{"formula": "Ti3Mo3Al2C4", "sg": "P3m1", "case": "+2% biaxial strain in the (10-10) plane, other dimensions held", "xc": "DFT-PBEsol", "electronic DOS in a window of about ±0.4 eV centered on the Fermi energy [states/eV per atom]": 0.466}
{"formula": "ordered Hg2SnS2Te0.5Se0.5", "sg": "Amm2", "xc": "DFT-PBEsol", "remark": "doubtful", "electronic DOS in a window of about ±0.4 eV centered on the Fermi energy [states/eV per atom]": 0.290}
{"formula": "GeCO4", "sg": "P4/nbm", "case": "in the SnCO4 lattice", "xc": "DFT (LDA)", "remark": "doubtful", "electronic DOS in a window of about ±0.4 eV centered on the Fermi energy [states/eV per atom]": 0.566}
{"formula": "PdNi3GeSi", "sg": "Pmma", "case": "under an applied pressure of 1.5 GPa", "xc": "DFT-PBE", "electronic DOS in a window of about ±0.4 eV centered on the Fermi energy [states/eV per atom]": 0.572}
{"formula": "VTaO4", "sg": "I41md", "case": "biaxially strained by -2% in the (001) plane", "xc": "DFT-PBEsol", "electronic DOS in a window of about ±0.4 eV centered on the Fermi energy [states/eV per atom]": 0.360, "near-EF spin polarization [%]": 93.48, "largest local magnetic moment (spin contribution) [Bohr magnetons]": 1.744, "E_strained − E_unstrained [meV atom⁻¹]": 11.56, "average in-plane stress (σxx + σyy)/2 (tensile > 0) [GPa]": -8.251}
{"formula": "In6SbBi5", "sg": "Pmm2", "case": "+2% biaxial strain in the (001) plane", "xc": "DFT-PBE", "remark": "doubtful", "electronic DOS in a window of about ±0.4 eV centered on the Fermi energy [states/eV per atom]": 0.347}
{"formula": "MnFeNi2", "sg": "Imm2", "case": "+0.5% biaxial strain in the (001) plane", "xc": "DFT-PBEsol", "electronic DOS in a window of about ±0.4 eV centered on the Fermi energy [states/eV per atom]": 1.371, "largest local magnetic moment (spin contribution) [Bohr magnetons]": 2.291, "E_strained − E_unstrained [meV atom⁻¹]": 0.512, "average in-plane stress (σxx + σyy)/2 (tensile > 0) [GPa]": 1.423}
{"formula": "Ag9InSn2", "sg": "P-6m2", "case": "biaxially strained by -2.4% in the (11-20) plane", "xc": "DFT-PBE", "electronic DOS in a window of about ±0.4 eV centered on the Fermi energy [states/eV per atom]": 0.322, "E_strained − E_unstrained [meV atom⁻¹]": 2.030, "average in-plane stress (σxx + σyy)/2 (tensile > 0) [GPa]": -1.298}
{"formula": "Zr2Si4C3Ge3", "sg": "P3m1", "xc": "DFT-PBEsol", "electronic DOS in a window of about ±0.4 eV centered on the Fermi energy [states/eV per atom]": 0.142}
{"formula": "TiMo2WTe8", "sg": "Pmm2", "xc": "DFT (LDA)", "electronic DOS in a window of about ±0.4 eV centered on the Fermi energy [states/eV per atom]": 0.423}
{"formula": "LiVO2", "sg": "I41/amd", "case": "-2.4% strain applied along the [110] axis", "xc": "DFT-PBE", "electronic DOS in a window of about ±0.4 eV centered on the Fermi energy [states/eV per atom]": 0.491, "largest local magnetic moment (spin contribution) [Bohr magnetons]": 1.518, "E_strained − E_unstrained [meV atom⁻¹]": 3.317, "uniaxial normal stress (compression negative) [GPa]": -5.124}
{"formula": "Mo6C5", "sg": "C2/m", "xc": "DFT-PBEsol", "electronic DOS in a window of about ±0.4 eV centered on the Fermi energy [states/eV per atom]": 0.584}